{"compound": "a 3-atom Al cluster on TiN(111), with a full layer of F in the places of the next N", "system": "lowest form found, unreacted with the surface", "method": "PBEsol", "remark": "the same calculation in r2SCAN+rVV10 missed its lab check; the intact adatom is only metastable; rests on an intact structure that is metastable against reacting with the surface; an idealized termination", "energy per atom to break the cluster up completely into isolated adatoms on the surface [eV]": 0.36, "reaction energy for cluster(N) → cluster(N−1) + isolated adatom, all adsorbed [eV]": 1.15}
{"compound": "hydroxylated anatase TiO2(001) slab with 4.7 terminally bound OH per nm² of surface", "system": "N atom (in C4H12NSi; bonded to 2 C and Si) of the adsorbed product of the step O-H* + SiH2(NEt2)2 → O-SiH2(NEt2)* + HNEt2, surface concentration Γ = 0.78 nm⁻²", "method": "PBEsol ΔSCF on r²SCAN+rVV10 geometries", "remark": "not checked against measurements; the real surface's full reconstruction is left out; the product may have lower forms", "ΔBE(N 1s) relative to N bonded to 2 C and Si in vapor-phase SiH2(NEt2)2 [eV]": -0.22}
{"compound": "V_O in a-SnO2", "system": "average over sites", "method": "HISS", "remark": "a learned potential made the glass; not checked against measurements", "lowest one-hop vacancy diffusion barrier, q = +2 [eV]": 0.83}
{"compound": "orthorhombic molybdenum hemicarbide", "space_group": "No. 60", "system": "ζ-Fe2N-type structure (a < c < b), uniaxial tension along [001], other stresses relaxed", "method": "r2SCAN", "remark": "past the first instability in r2SCAN", "separation of the molybdenum–carbon neighbours most extended by the load at 15% applied tensile strain [angstrom]": 2.290, "separation of the molybdenum–carbon neighbours most extended by the load at 17.5% applied tensile strain [angstrom]": 2.333, "separation of the molybdenum–carbon neighbours most extended by the load at 20% applied tensile strain [angstrom]": 2.362, "separation of the molybdenum–carbon neighbours most extended by the load at 22.5% applied tensile strain [angstrom]": 2.395, "separation of the molybdenum–carbon neighbours most extended by the load at 25% applied tensile strain [angstrom]": 2.427, "separation of the molybdenum–carbon neighbours most extended by the load at 27.5% applied tensile strain [angstrom]": 2.461}
{"compound": "Ge(111)-Cl surface with 1.6 nm⁻² of additional adsorbed Cl on top of one Cl per top Ge atom", "system": "1.25 nm² surface cell", "method": "r²SCAN+rVV10", "remark": "a rebuilt layer, which a real surface needn't reach", "mean Bader charge on the unmodified surface, lifted Ge bonded to 1 added Cl [e]": -0.01, "mean Bader charge of lifted surface Ge bonded to 1 Cl from the added atoms, after modification [e]": 0.63, "mean Ge–Ge back-bond length before modification (intact bonds, lifted surface Ge bonded to 1 added Cl) [angstrom]": 2.436, "avg. d(Ge–Ge) of intact backbonds after modification (lifted surface Ge bound to 1 added Cl) [angstrom]": 2.509}
{"compound": "Cu(hfac)(vtms) adsorbed on Al-terminated θ-CuAl2(001) precovered with 1.6 hfac per nm²", "system": "1.83 nm² cell, hfac: hexafluoroacetylacetonate, vtms: vinyltrimethylsilane, SiC5H12", "method": "rev-vdW-DF2", "remark": "this method missed its lab check on clean surfaces; the surface itself rearranges; the layer rearranges into a higher form than its reference, and a lower one may exist", "adsorption energy E_ads (negative = bound) [eV]": -2.50}
{"compound": "thermal ALD of W on W(110) from WH2Cp2, then CH3CH2I, then H2", "system": "doses: 10 Pa for 2 s then 100 Pa for 10 s then 100 Pa for 10 s, with 5 s purges", "method": "a mean-field microkinetic model on optB88-vdW//rev-vdW-DF2 (worse than guessing on published processes)", "remark": "this model missed its lab check; the precursor already loosens a ligand as it lands; the model has no sink for the precursor's carbon, so any that stays limits growth; no growth of W, with solid C favoured; that may be false, as this functional puts deposition too far uphill", "net GPC (W, 100 °C) [atoms/nm²]": 0.00, "net GPC (W, 200 °C) [atoms/nm²]": 0.00, "net GPC (W, 300 °C) [atoms/nm²]": 0.00}
{"compound": "rock salt AlN with Ga on 16.7% of the cation sites and Lu on 16.7% of the cation sites", "system": "stress-free, one quasi-random Al32Ga8Lu8N48 cell", "method": "r2SCAN", "remark": "the same calculation in r2SCAN+rVV10 missed its lab check", "energy relative to the wurtzite-type (B4) structure [meV per formula unit]": 409.1}
{"compound": "hexagonal niobium(III) nitride", "space_group": "No. 187", "system": "Sn dissolved, Δμ_i ≤ 0 and vacancy E_f ≥ 0 as the only bounds on the rich limits, no limits from other compounds", "method": "optB86b-vdW on r²SCAN geometries", "remark": "the same calculation in r2SCAN missed its lab check", "activation energy for Nb-vacancy-mediated diffusion at equilibrium under Nb-rich conditions, referenced to the most stable site [eV]": 6.55, "equilibrium activation energy for diffusion by the Nb vacancy mechanism, relative to its most stable site (N-rich limit) [eV]": 3.88}
{"compound": "Si monovacancy on the mixed Mo–Si termination of C11b MoSi2(110)", "system": "ideal, unreconstructed surface", "method": "RPBE + transition-state theory with r²SCAN vibrations", "remark": "the same calculation in r2SCAN missed its lab check on pure metals' adatoms; this ideal face wouldn't be stable in equilibrium; may not be converged with the cell's size", "log10 of the surface mass-transport diffusivity δD (cm³/s) at 100 °C along [-110], stoichiometric crystal": -31.9, "log10 of the surface mass-transport diffusivity δD (cm³/s) at 300 °C along [-110], stoichiometric crystal": -24.4, "log10 of the surface mass-transport diffusivity δD (cm³/s) at 400 °C along [-110], stoichiometric crystal": -22.4}
{"compound": "reaction SiH4* → SiH3* + H* on Si-terminated IrSi(011) (axes b < a < c) precovered with 2.5 CH2CHCH2 per nm²", "system": "surface cell area 1.57 nm²", "method": "harmonic transition-state theory on rev-vdW-DF2", "remark": "this method missed its lab check on clean surfaces' barriers; any barrier to entering the layer is left out", "log10 of the unblocked reaction probability per gas-surface encounter at 300 °C (no blocking by the layer)": -1.6}
{"compound": "tetragonal Ru2Al3", "space_group": "No. 139", "system": "isolated 0.87 nm thick (110) slab, thickness of 4 atomic planes", "method": "r2SCAN", "relaxed interlayer distance between layers 1 and 2 from the top [angstrom]": 2.165, "relaxed interlayer distance between layers 2 and 3 from the top [angstrom]": 2.170, "relaxed interlayer distance between layers 3 and 4 from the top [angstrom]": 2.165}
{"compound": "amorphous gallium zinc oxide with an atomic Ga:Zn ratio of 1:1", "system": "O atom (neighbours Ga at 1.91 Å (which has 4 O), Ga at 1.92 Å (4 O), Ga at 1.98 Å (4 O); 2.19 Å from the defect) at an O vacancy (charge +2; the missing O was bonded to 3 Ga; nearest metals Ga at 1.8 Å, Ga at 1.8 Å, Ga at 2.3 Å, Zn at 3.3 Å and Zn at 3.4 Å), broadened by 1 eV, energy scale aligned to the experimental peak of ZnO", "method": "r²SCAN with half a core hole", "remark": "such values missed their lab check; a learned potential made the glass; includes a lasting rearrangement of the glass", "O K-edge onset energy (σ = 0.25 Mb) [eV]": 532.87, "normalized first moment of the O K-edge XAS spectrum over 528–548 eV [eV]": 538.87, "O K-edge XANES peak energy (peak 1 of 2) [eV]": 534.3, "O K-edge absorption peak energy (2nd of 2 peaks) [eV]": 536.5}
{"compound": "monoclinic hafnium(IV) oxide", "space_group": "No. 14", "system": "Os(Hf), charge +2, spin 1, about C1 symmetry, nucleus: O with 1 Os at 1.88 Å and 2 Hf at 2.22 to 2.26 Å, 1.88 Å from the atom with the most spin", "method": "HSE06", "¹⁷O isotropic hyperfine coupling constant [MHz]": -8.20, "axial component of the ¹⁷O hyperfine tensor, (A∥ − A_iso)/2 [MHz]": -8.71, "e²qQ/h for ¹⁷O [MHz]": -5.46, "quadrupole asymmetry parameter": 0.35, "atomic spin population (Voronoi partitioning) [electrons]": 0.146, "spin-up minus spin-down s occupation in the atom's PAW sphere [electrons]": 0.003}
{"compound": "4H-SiC", "space_group": "P63mc", "system": "P on C's site next to Ti on Si's site, 4H polytype, charge 0, Cs but nearly C3v symmetry", "method": "r2SCAN", "average distance between the defect P atom and 3 neighboring Si atoms [angstrom]": 2.148, "net integrated spin magnetization [μ_B]": 1}
{"compound": "elementary step CH3C(O)CHC(CH2)O* → CH3CCHC(CH2)O* + O* on the Al/Cu-terminated η2-CuAl(001) surface, with cell axes ordered b < c < a", "method": "optB88-vdW//rev-vdW-DF2", "remark": "the same calculation in rev-vdW-DF2 missed its lab check", "reaction barrier measured from the adsorbed reactant [eV]": 1.32}
{"compound": "the reaction HCOOH* → COOH* + H* on Mo(110) precovered with 1.8 CH2CHCHCH2 per nm²", "system": "1.12 nm² cell", "method": "harmonic transition-state theory on RPBE//rev-vdW-DF2", "remark": "the layer has a lower arrangement that the search missed; the barrier may be too high, as the path starts above the reactants' lowest state", "log10(k_f/s⁻¹) at 200 °C": 12.7, "log10(k_f/s⁻¹) at 300 °C": 12.9, "log10(k_f/s⁻¹) at 400 °C": 13.0, "lg(k_rev/s⁻¹) at 300 °C, site-normalised, unit coverages": 5.6}
{"compound": "compacted amorphous SiO2", "system": "reaction Si-O + NH3 → Si-NH2 + H-O of one molecule with one Si-O bond, single typical site: bond length 1.62 Å, Si under attack with 4 O neighbors, departing O with 2 Si neighbors and a bond angle of 125°", "method": "PBE0-D3(BJ) on r²SCAN+rVV10 geometries", "remark": "the same calculation in r2SCAN+rVV10 missed its lab check on reaction energies; the glass is a bond-switching model; other bonds change too", "energy of the product minus that of the free molecule plus the empty glass [eV]": 1.31}
{"compound": "glassy Ga2O3", "system": "O atom (bonded to 3 Ga; 2.89 Å from the defect) (the higher in shift of 2 such) at an O vacancy holding one H (charge +1; as H on metal; the missing O was bonded to 3 Ga; nearest metals Ga at 1.7 Å, Ga at 1.9 Å, Ga at 2.8 Å, Ga at 2.9 Å and Ga at 3.2 Å)", "method": "r2SCAN", "remark": "not checked against measurements; a learned potential made the glass; without the cell's charged background, about 0.2 eV higher per unit of positive charge; with the core hole its sign may differ", "initial-state O 1s binding energy relative to the average for oxygen in the defect-free film [eV]": 0.20, "initial-state ΔBE(O 1s) vs. the same atom without the defect [eV]": 0.12}
{"compound": "zincblende gallium monophosphide", "system": "N(P)–V(P) pair, charge +3, Cs symmetry, local vibrational mode: the 3rd highest of 3", "method": "HSE06 at r²SCAN's lattice", "harmonic wavenumber for a supercell of 64 lattice sites with single-k-point sampling [1/cm]": 429}
{"compound": "bare (0001)-oriented β-Si3N4 surface", "system": "Ru atom (bonded to 7 C, and to N and Si of the surface) of intact adsorbed RuCp2, surface concentration Γ = 0.67 nm⁻²", "method": "r²SCAN ΔSCF on r²SCAN+rVV10 geometries", "remark": "not checked against measurements; the surface is metastable, as it has a lower form; partly dissociated, with a bond stretched by over 18%; less sure, as electrons probably drifted into a level that the hole pulls down; less sure for a transition metal in a compound", "core-level Ru 3d5/2 binding-energy shift (relative to Ru bonded to 10 C in gaseous RuCp2) [eV]": 0.85, "final-state (screening) part of the Ru 3d5/2 shift (relative to Ru bonded to 10 C in gaseous RuCp2) [eV]": -1.60}
{"compound": "cubic diamond (carbon)", "system": "As(C)–H(i) pair, net magnetization 1 μB (q = +1), 0 μB (q = 0), metastable geometry for q = +1", "method": "HSE06", "remark": "the pair isn't bound at some charges; such energies were too low in their lab check", "vertical photoluminescence energy for electron capture at charge +1 [eV]": 2.77, "vertical photoionization energy for electron emission from charge state 0 [eV]": 3.69, "E_em for hole capture at q = 0 (vertical, if radiative) [eV]": 1.61, "E_opt (vertical), hole photoionization to the valence band from charge +1 [eV]": 2.53}
{"compound": "SiO2 layer on Si(001)", "system": "Si dangling bond (backed by three Si, a centre of the Pb family) near the interface, 0.9 Å into the Si from interface 1, total charge 0, reaction: Si-H + H2O → Si-OH + H2", "method": "HISS", "remark": "one path at one site in one model; the reactants have a lower arrangement; not checked against measurements", "energy barrier from the initial state to the transition state [eV]": 1.52, "energy of the final state relative to the initial state [eV]": -0.61}
{"compound": "otherwise bare AlSb(110)", "system": "reaction PH3(g) + CH3* → PH2* + CH4(g) (exchange with a surface group; the molecule's H atom bonds to the surface group's C atom, and the rest of the molecule stays on the surface) at a surface Al atom, co-adsorbed H on an adjacent Sb, slab supercell with 1.61 nm² surface area per side", "method": "r²SCAN+rVV10", "d(H–C) at the TS (bond formed) [angstrom]": 1.38, "d(P–H) at the TS (bond cleaved) [angstrom]": 1.82, "d(Al–C) at the TS (bond cleaved) [angstrom]": 2.13, "lower bound on ν‡ (imaginary mode, absolute value) [1/cm]": 1147}
{"compound": "fluorinated m-HfO2(-111) with 18.3 F/nm²", "system": "reaction Hf* + 4 F* + 2 NH3(g) → Hf vacancy + HfF4(NH3)2(g) at a top Hf atom (originally bonded to 6 F; already out on the surface, 6.3 Å from its lattice site), restructured surface, 1.31 nm² supercell", "method": "r²SCAN+rVV10", "remark": "not checked against measurements; the surface has many rebuilt forms, and lower ones may exist; the surface is metastable, as it has a lower form", "net reaction energy per atom removed [eV]": 0.55}
{"compound": "the reaction C2H5* → C2H4* + H* on Al-terminated Ni2Al3(10-11)", "method": "r²SCAN+rVV10//rev-vdW-DF2", "remark": "the same calculation in rev-vdW-DF2 missed its lab check", "reaction barrier measured from the adsorbed reactant [eV]": 1.35}
{"compound": "amorphous In-Ga-Zn-O (In:Ga:Zn = 10:1:1)", "system": "In atom (with a share of the trapped electrons; neighbours O at 2.09, 2.16, 2.33 and 2.50 Å; nearest metal In at 2.88 Å; 5.89 Å from the defect) at interstitial H (charge -1; as a hydroxyl; nearest metals In at 2.4 Å, In at 2.7 Å, In at 2.8 Å, Ga at 2.9 Å and In at 3.4 Å)", "method": "r2SCAN", "remark": "a learned potential made the glass; the structure isn't a minimum in HSE06; it may ionize in a larger cell; metals trap two of the electrons, and in HSE06 such forms are almost never as stable as charge +1; includes a lasting rearrangement of the glass", "n_s(defect) − n_s(no defect) within the same atom's sphere": 0.17}
{"compound": "clean, 2×1-reconstructed (001) face of silicon", "system": "band of the symmetric Si-Cl stretch of Cl bonded to Si (mixed with the motion of the slab's own bonds; Ge-Si stretch of Si bonded to three Cl and Ge; the lower in wavenumber of 2 such; one mode per cell) at the reacting site after the step SiHCl3(g) → SiCl3* + H* (at the two atoms of one dimer (bare Si and bare Ge)), cell area 2.4 nm²", "method": "r²SCAN+rVV10", "remark": "the product may have lower forms", "avg. bond length (stretching bonds) [angstrom]": 2.047, "bond-projected interatomic force constant in Cartesian coordinates [eV/Å²]": 14.6}
{"compound": "model 2 of the a-HfO2/a-SiO2 interface with a nearby O vacancy and added N", "system": "a-HfO2 side of interface 1, d = 1.0 Å", "method": "r2SCAN", "remark": "one site in one model; a metastable level in HSE06; includes a wider rearrangement of the stack; an unsure charge correction; the same calculation in HSE06 missed its lab check", "trap energy E_T − E_V for the +4/+3 transition, with respect to the a-HfO2 valence band [eV]": 1.17}
{"compound": "hydroxylated α-Al2O3 (0001) with a bridging OH density of 15.3 nm⁻²", "system": "reaction O-H* + InMe2(dmp) → O-InMe(dmp)* + CH4 (first ligand exchange; dmp = 3-dimethylaminopropyl), 1.37 nm² supercell", "method": "rev-vdW-DF2//r²SCAN+rVV10", "remark": "not checked against measurements", "reaction energy after byproduct desorption, relative to the separated reactants [eV]": -1.18, "E_rxn at the preferred site among those considered (non-interacting reactants to non-interacting products) [eV]": -1.23, "ΔE_rxn from separated reactants to products still adsorbed on the surface [eV]": -1.40, "ΔE for desorption of the volatile product [eV]": 0.22}
{"compound": "initially bare GaAs(110), after adsorbing 5.9 F per nm²", "system": "removal of one surface atom as GaF3(g), 1.35 nm² cell", "method": "r²SCAN+rVV10", "remark": "not checked against measurements; a rebuilt layer, which a real surface needn't reach; an upper bound", "lowest-energy removal cost among the sites examined, any ligands taken off the surface [eV]": 4.71}
{"compound": "*CHCHCHC → *CCHCHC + *H on the Al/Ru-terminated RuAl(110) facet", "method": "r²SCAN+rVV10//rev-vdW-DF2", "remark": "not checked against measurements; the slab's lower magnetic state isn't used", "reaction energy for separately adsorbed reactants and products [eV]": -0.50}